Calculated properties

According to r2SCAN, a (100) thin film of RuCoNiAl (~7 Å thick, outermost Al replaced by Ti) (remark: doubtful) has a work function of 4.42 eV. At the r2SCAN level, the (111) surface of Ag3ZnIn8 [Pm-3m] (3.8 Å film) shows a work function of 4.12 eV. According to r2SCAN, the (110) surface of TiHfCN [P4/mmm, no. 123] (8.8 Å thick film) has a work function of 3.03 eV. According to r2SCAN+SOC, the (100) surface of Nb3Si2 [P4/mbm] (16.8 Å film) has a work function of 4.27 eV. At the PBEsol level, the (110) surface of AgAuPdSn [F-43m, no. 216] (9.2 Å thick film) shows a work function of 4.55 eV. At the HSE06 level, a (110) thin film of RuPtP (~8 Å thick, outermost Pt replaced by Au) shows a work function of 4.66 eV. At the HISS level, the (110) surface of NbRuNiAl [F-43m, no. 216] (8.6 Å thick film) shows a work function of 4.41 eV. At the PBEsol level, a (10-10) film of Ti6Bi2P (about 12 Å thick (on the ordered crystal's own axes)) shows a work function of 4.01 eV. At the TASK level, the (010) surface of RbO₂ [C2/c, no. 15] (4.5 Å thick film) shows a work function of 3.25 eV. According to HISS+SOC, the (10-10) surface of TaMoAs₂ [P-3m1, no. 164] (11.5 Å thick film) has a work function of 4.78 eV. According to PBEsol, the (110) surface of CaHfNi2 [P4/mmm] (6.8 Å film) has a work function of 3.32 eV. According to r2SCAN, the (110) surface of CoB [I4₁/amd, no. 141] (5.2 Å thick film) has a work function of 5.31 eV.